compound & symmetry & case & functional & remark & result \\
\hline
Ca$_{3}$Co$_{2}$O$_{5}$ & P2/m & - & r2SCAN+U & - & total magnetic moment per atom 0.00 Bohr magnetons per atom \\
FeO$_{3}$Rh & P6$_{3}$/mmc & - & r2SCAN+U & - & μ₀M (noncollinearity allowed) 0.00 T; net moment per magnetic atom from an unconstrained noncollinear calculation 0.00 μ_B \\
Ag3GaI4 & P1 & - & r2SCAN+rVV10 & - & volumetric mass density 5.69 g/cm^3; signed distance to the hull of all other phases (positive above) 42 meV/atom; cohesive energy 2.61 eV per atom; Fermi-level density of states 0.04 per eV per atom \\
SiSe2 & Cmce & - & r2SCAN+rVV10 & - & total magnetic moment per atom 0.00 Bohr magnetons per atom \\
PdCu2Bi & Fm-3m & - & r2SCAN+rVV10 & - & atomic volume 16.0 Å³ per atom \\
Al$_{3}$GeMn & Cmcm & - & DFT (r2SCAN) & - & atomic volume 17.2 Å³ per atom \\
Ag$_{5}$In$_{2}$La & Pnma & - & DFT (r2SCAN) & - & atomic volume 21.9 Å³ per atom \\
Li$_{2}$MnO$_{6}$ & R$\bar{3}$ & - & r2SCAN+U & - & atomic volume 9.7 Å³ per atom \\
AlLaMgTe$_{4}$ & I$\bar{4}$ & - & r2SCAN+rVV10 & - & enthalpy of formation -1.09 eV per atom \\
BeB10C4 & C2 & (201) surface & DFT (r2SCAN) & - & γ$_{surf}$ 2.76 J/m2 \\
MgGa2C2 & P-3m1 & - & DFT (r2SCAN) & - & atomic volume 11.9 Å³ per atom \\
InN$_{3}$SiSn & Cc & - & r2SCAN+rVV10 & - & atomic volume 12.7 Å³ per atom \\
Zn2BeO3 & P63mc & - & DFT (r2SCAN) & - & volumetric mass density 5.24 g/cm^3; signed distance to the hull of all other phases (positive above) 49 meV/atom; cohesive energy 4.58 eV per atom \\
P$_{5}$SiTi$_{2}$V & Pnma & - & r2SCAN+rVV10 & - & total magnetic moment per atom 0.00 Bohr magnetons per atom \\
AtFr$_{3}$O$_{3}$Te(0001) & P3 & - & DFT (r2SCAN) & may be polar & γ$_{surf}$ 0.33 J/m2 \\
La3O4 & R-3m & - & DFT (r2SCAN) & the magnetic order is undecided & total magnetic moment per atom 0.14 Bohr magnetons per atom \\